We ran PBEsol ΔSCF on r2SCAN+rVV10 geometries on a surface Ti atom (bonded to 8 Si, and to F of the adsorbate; 0.1 Å above the adsorbate-free surface's top heavy atom) beside reacted SiMe3F (split into C3H9Si (on Si and Ti) and F (on Ti)) on clean C54-TiSi₂(001) (adsorption density 0.64 nm⁻²) (remark: its lab check passed, but had no case like this; the thin slab distorts; the surface is metastable, as it has a lower form; other products may be lower) and found that its binding energy offset of the titanium 2p3/2 photoemission peak from the substrate's own peak is 1.08 eV. When a Ti atom (in C6H18N3Ti; bonded to 3 N, and to 2 O of the surface) of the adsorbed product of the step O-H* + Ti(NMe2)4 → O-Ti(NMe2)3* + HNMe2 on hydroxylated hexagonal La2O3(0001), with 10.0 OH per nm² (coverage 0.83 per nm²) is calculated with HSE06 ΔSCF on r2SCAN+rVV10 geometries (remark: not checked against measurements; one of several forms of this termination; the surface is metastable, as it has a lower form; the product may have lower forms; a little less sure, as it converged slowly; less sure for a transition metal in a compound), the core-level Ti 2p3/2 binding-energy shift (relative to Ti bonded to 4 N in gaseous Ti(NMe2)4) is -0.82 eV.